DFT results

compound & system & theory & remark & result \\
\hline
O vacancy near the monoclinic-HfO$_{2}$(001)/amorphous-SiO$_{2}$ interface & 6.0 Å into the amorphous SiO2 from interface 1, total charge 0, reaction: Si-Si + NH3 → Si-NH2 + H-Si & HSE & one path at one site in one model; not checked against measurements & forward energy barrier 1.97 eV; reverse reaction barrier 2.18 eV; energy of reaction (final minus initial state) -0.21 eV \\
regular O atom near the interface of Al2O3 on cation-terminated In0.5Ga0.5As(001) & 1.5 Å into the amorphous Al2O3 from interface 2, the lower cation-terminated (001) face of In0.5Ga0.5As against Al2O3, total charge +1, reaction: H in a bond of the channel → H on the interface's O & HISS & one path at one site in one model; the bonds that change differ from those named; not checked against measurements & forward energy barrier 1.16 eV \\
a Si dangling bond (backed by one Ge, one O and one Si) near the interface of SiO2 on Si0.5Ge0.5(001) strained to Si & 0.7 Å into the Si0.5Ge0.5 from interface 2, total charge 0, reaction: Si• + HF → Si-F + H & RPBE & one path at one site in one model; the released atom ends up bonded, not free; an end point may not be fully relaxed; the climb out of an intermediate well exceeds this barrier; more than one step, with one saddle converged; the path dips below its start; not checked against measurements & forward energy barrier 0.11 eV \\
a Ge dangling bond (backed by two Ge and one O) near the interface of GeO2 on Ge(001) & 0.9 Å into the Ge from interface 1, total charge 0, reaction: Ge-F + H2O → Ge-OH + HF & r²SCAN & one path at one site in one model; not checked against measurements & forward energy barrier 0.80 eV; reverse reaction barrier 0.73 eV; energy of reaction (final minus initial state) 0.08 eV \\
Si dangling bond with three Si back-bonds in the near-interface region of Si(001) covered by Al$_{2}$O$_{3}$ & 0.5 Å into the Si from interface 2, the lower (001) face of Si against Al2O3, total charge -1, reaction: Si-H + H in a bond of the channel → bare Si + H2 & r²SCAN & one path at one site in one model; the bonds that change differ from those named; the same calculation in HSE06 missed its lab check & forward energy barrier 1.03 eV; reverse reaction barrier 1.04 eV; energy of reaction (final minus initial state) -0.01 eV \\
Ge_2Si≡Ge• centre near the interface of SiO$_{2}$ on relaxed Si$_{0.25}$Ge$_{0.75}$(001) & 0.5 Å into the Si0.25Ge0.75 from interface 2, total charge 0, reaction: Ge• + HF → Ge-F + H & r²SCAN & one path at one site in one model; a route with other bond changes is lower; not checked against measurements & forward energy barrier 1.85 eV; reverse reaction barrier 0.43 eV \\
regular Hf-O bond near the interface of orthorhombic Hf$_{0.5}$Zr$_{0.5}$O$_{2}$(100) on amorphous Al$_{2}$O$_{3}$ & 0.0 Å into the amorphous Al2O3 from interface 1, total charge 0, reaction: among the atoms of Hf-O + H2, a step that breaks Hf-O and H-H and forms Zr-H, Al-H and O-H & HISS & one path at one site in one model; a more direct path may be much lower; more than one step, with one saddle converged; not checked against measurements & forward energy barrier 1.96 eV; reverse reaction barrier 1.40 eV \\
Si2N• dangling-bond center near the nitrided SiO$_{2}$/Si(110) interface & 0.3 Å into the amorphous SiO2 from interface 2, total charge 0, reaction: N-H → bare N + H on a nearby anion & r²SCAN & one path at one site in one model; not checked against measurements & forward energy barrier 2.30 eV \\
N dangling bond (backed by two Si) near the interface of Si3N4 on GaN(1-100) & 3.4 Å into the amorphous Si3N4 from interface 2, total charge 0, reaction: N• + H2 → N-H + H & r²SCAN & one path at one site in one model; the released atom ends up bonded, not free; more than one step, with one saddle converged; not checked against measurements & forward energy barrier 0.10 eV \\
an O vacancy near the interface of SiO2 on GaN(1-100) & 0.7 Å into the amorphous SiO2 from interface 1, total charge 0, reaction: the O vacancy + H2 → 2 H on its cations & RPBE & one path at one site in one model; an end point may not be fully relaxed; more than one step, with one saddle converged; not checked against measurements & forward energy barrier 1.62 eV \\
regular Si-O bond near the interface of SiO$_{2}$ on Si$_{0.75}$Ge$_{0.25}$(001) strained to Si & 0.8 Å into the amorphous SiO2 from interface 1, total charge 0, reaction: among the atoms of Si-O + HCl, a step that breaks Cl-H and forms Si-Cl and O-H & HSE & one path at one site in one model; a more direct path may be much lower; not checked against measurements & forward energy barrier 1.28 eV; reverse reaction barrier 0.10 eV \\
O vacancy near the amorphous La$_{2}$O$_{3}$/amorphous HfO$_{2}$ interface & 0.5 Å into the amorphous La2O3 from interface 1, total charge 0, reaction: the O vacancy + H2 → 2 H on its cations & HSE & one path at one site in one model; the start was held apart, and is no minimum; the H2 is bound to the site; a doubtful saddle; no saddle lies above both ends; not checked against measurements & forward energy barrier 0.00 eV \\